DFT results

crystal  symmetry  system  method  calculated band gap [eV]
ordered In0.5Ga2.5NAs2  Pm  -  rSCAN  0.00
SnF4 (tin(IV) fluoride)  P2/c  -  PBE0  6.32
CaZn3O4  R3m  -2.4% uniaxial strain along [11-20]  HSE06+D4  2.67
Ca3P4  Fdd2  -  HSE06@PBE  1.56